Formula & Space group & Case & Theory & Result & lab value \\
\hline
BaCe$_2$Rb$_3$S$_6$ & C2/m, no. 12 & - & r²SCAN+rVV10 & C46 8.5 GPa & - \\
Sc5SnGe2 & I4/mcm & - & r2SCAN & number of interstitial electrons per formula unit 0.26 & - \\
NaZnUN3 & P21/m & - & r2SCAN & r2SCAN E$_g$ w/o SOC 1.11 eV & - \\
Ca2PtO4 & Pbca & - & r2SCAN & volume 12.7 Å3/atom & - \\
BaCuLaTe$_3$ & Pnma, no. 62 & - & r²SCAN+rVV10 & energy separation between the two highest valence bands 0.00 eV & - \\
Mo$_4$Na$_4$O$_{16}$U & I4$_1$/a, no. 88 & - & HSE06 & theoretical bandgap 3.02 eV & - \\
trigonal MoO$_4$Tl$_2$ & - & - & r2SCAN & electron DOS mass m$_{de}$ 5.6 m_e; effective DOS N$_c$ (T = 300 K) 3.3e+20 per cm³; ΔE to next CB 0.14 eV; m$_h$* 2.1 m_e; hole density-of-states effective mass 4.1 m_e; valence band effective density of states N$_v$ at room temperature 2.1e+20 per cm³ & - \\
MnO$_6$V$_2$Zr & P1, no. 1 & - & r²SCAN+U & m$_h$* (22° from b*) 3.7 m_e; effective mass of holes at an angle of 10° to [10$\bar{1}$] 7.4 m_e; effective mass of holes at an angle of 18° to [1$\bar{1}$1] 11 m_e & - \\
Fe$_2$Ni$_3$ & C2/m, no. 12 & - & r2SCAN & reflectance at 450 nm 61 %; reflectance at 550 nm 64 %; reflectance at 633 nm 64 %; reflectance at 650 nm 63 % & - \\
Br$_3$In$_2$Tl & P2$_1$/m, no. 11 & - & HSE06 & theoretical bandgap 2.09 eV & - \\
Na4CeNp3N8 & R-3m & - & r2SCAN & ΔH$_f$ -1.12 eV atom⁻¹ & - \\
C$_3$Hf$_4$Nb$_2$Sn$_3$ & C2/c, no. 15 & 119Sn Mössbauer resonance & r2SCAN & ⟨δ⟩ relative to CaSnO$_3$ or SnO$_2$ 1.97 mm/s & - \\
Al$_2$CaO$_6$Si & P2$_1$/c, no. 14 & - & r2SCAN & ΔH$_f$ -3.25 eV atom⁻¹ & Al2CaO6Si (Ca-Al pyroxene, C2/c): formation enthalpy = -3299 kJ/mol (298.15 K) \\
Li4InTaO6 & C2 & - & r2SCAN & m$_e$* (6° from [100]) 0.70 m_e; b-axis electron effective mass 0.74 m_e; effective mass of electrons at an angle of 6° to the normal of the ab plane 4.9 m_e & - \\
CsF$_5$Si & Imm2, no. 44 & - & r2SCAN & average Bader volume of Cs 37.1 Å³; average Bader volume of Si 2.6 Å³; average Bader volume of F 17.0 Å³ & - \\
AlNiScZn & F$\bar{4}$3m, no. 216 & - & r2SCAN & DOS at the Fermi level 0.44 per eV per atom & - \\